Calculated properties

When interstitial hydrogen just below the silicon-terminated (021) surface of ZrSi2 (axes c < a < b, the most weakly bound atom of an adsorbed layer of 9.8 H atoms/nm² (6 per cell), with the others left on the surface, most stable site 2.58 to 5.16 Å deep) is calculated with rev-vdW-DF2 (remark: this method missed its lab check on pure metals), the energy relative to adsorbed H is 1.00 eV.

We ran HSE06 on r²SCAN+rVV10 geometries on polar o-ZrO2 with 12.5% of the cations replaced by Ti (polar-phase (111) in-plane lattice, ε_∥ = -2%, this phase in its lowest-energy epitaxial orientation, single quasirandom Zr28Ti4O64 supercell) (remark: not checked against measurements) and found that its computed electronic band gap (counting any defect levels) is 4.7 eV.

When the reaction Si(SiH3)4(g) → Si(SiH3)3* + SiH3* (dissociative adsorption) at the two atoms of one dimer (bare Si and bare Si) on (001)-oriented Si with an otherwise H-saturated 2×1 surface reconstruction (calculated in a cell of 2.36 square nanometers) is calculated with r²SCAN+rVV10 (remark: this method missed its lab check on barriers), the energy barrier relative to the adsorbed reactants is 0.45 eV, the transition-state energy relative to the separated reactants is -0.13 eV, the activation energy of the backward reaction is 2.73 eV and the largest energy rise from any state to any later state along the reaction coordinate is 0.45 eV.

When the reaction W((CH3)3CN)2(N(CH3)2)2* → W((CH3)3CN)(N(CH3)2)2* + (CH3)3CN* on Si-terminated tetragonal WSi2(112) is calculated with rev-vdW-DF2 (remark: this method puts whole depositions too far uphill), the reaction energy at infinite separation of the adsorbed species is -1.20 eV.

We ran BEEF-vdW + harmonic transition-state theory on rescaled rev-vdW-DF2 geometries and vibrations on outward diffusion of hydrogen at the Al-terminated γ-TiAl(110) surface (indices of the four-atom cell, the most weakly bound atom of an adsorbed layer of 10.2 H atoms/nm² (7 per cell), with the others left on the surface, from its most stable site up to 2.15 Å deep to that on the surface, no tunneling) (remark: not checked against measurements; rough, as the saddle is mainly a motion of other atoms) and found that its log10 k (k in s⁻¹) at 200 °C is 4.5, its log10 k (k in s⁻¹) at 300 °C is 5.9 and its log10 k (k in s⁻¹) at 400 °C is 6.9.

When Sb replacing N in aluminium nitride (AlN) (net magnetization 3 μB (q = +3), 2 μB (q = +2)) is calculated with HISS + one-dimensional multiphonon theory with HSE06 coupling (remark: the spin is unsure; other routes probably dominate; the repulsion is overstated; such values missed their lab check badly, and real capture can be far faster), the direct MPE hole capture cross section at 300 K (initial charge +2) is 3.8e-23 cm².

When Ni(tmeda)(C2H5)Cl adsorbed on Al-terminated Ni2Al3(10-11) (tmeda: tetramethylethylenediamine) is calculated with RPBE//rev-vdW-DF2 (remark: the same calculation in rev-vdW-DF2 missed its lab check; a bond is so stretched that an adsorbate may be little more than its pieces; a pose with a barely broken bond is lower; some starts fell apart, so it may be short-lived), the formation energy relative to Ni(s), CH4(g), NH3(g), HCl(g) and H2(g) is 7.21 eV.

When randomly placed I atoms on Rh sites in Rh (Fm-3m) (5.8 per 100 lattice sites) is calculated with GGA-PBEsol, the atomic RMSD from ideal lattice sites is 0.08 Å and the maximum principal strain of any cell against the equal-volume ideal crystal, uncertainty up to 2 percentage points is 0.2 %.

When CO adsorbed on Ir(100) is calculated with r²SCAN+rVV10//rev-vdW-DF2 (remark: the same calculation in rev-vdW-DF2 missed its lab check), the E_ads (negative if bound) is -2.48 eV and the formation energy referenced to gas-phase CH4, H2O and H2 is 0.59 eV.

When Ta(CH3)3Cl2(ads) → Ta(CH3)3Cl(ads) + Cl(ads) on Al3Ta(110) (Al termination, Ta precoverage 17.9 nm⁻²) (1.4 nm² of surface per periodic cell) is calculated with harmonic transition-state theory on RPBE//rev-vdW-DF2 (remark: it may split as it lands; may be too fast, as any rise to the separated fragments isn't counted), the log10 k_fwd (s⁻¹) at 200 °C is 10.9, the log10 k_fwd (s⁻¹) at 300 °C is 11.2 and the log10 k_fwd (s⁻¹) at 400 °C is 11.4.

When a free-standing (101) film of 8 cation layers cut from polar orthorhombic (Pca21) ZrO2 (polar axis c, with 1 × (3 O replaced by 2 N) on each face per 37 Å² cell, faces named by its polarization as cut) is calculated with PBEsol on r²SCAN+rVV10 geometries (remark: not checked against measurements; the film left that phase as it relaxed, and what it became depends on the search), the vacuum level difference between the polar faces (positive minus negative) is 0.01 eV.

We ran transition-state theory on RPBE//r²SCAN+rVV10 on the reaction O-GaMe2* + glycol → O-GaMe(OCH2CH2OH)* + CH4 (co-reactant's ligand exchange; following O-H* + GaMe3 → O-GaMe2* + CH4; the grafted Ga is bonded to one O and one OH of the surface) on α-cristobalite SiO2(101) with 4.9 single silanols per nm² (1.63 nm² cell) (remark: r2SCAN+rVV10 missed its lab check on barriers) and found that its log10 of the first-order rate constant in s⁻¹ for barrier crossing from the adsorbed state at 100 °C is -4.0, its log10 of the first-order rate constant in s⁻¹ for barrier crossing from the adsorbed state at 200 °C is -0.6, its log10 of the first-order rate constant in s⁻¹ for barrier crossing from the adsorbed state at 300 °C is 1.6 and its log10 of the first-order rate constant in s⁻¹ for barrier crossing from the adsorbed state at 400 °C is 3.2.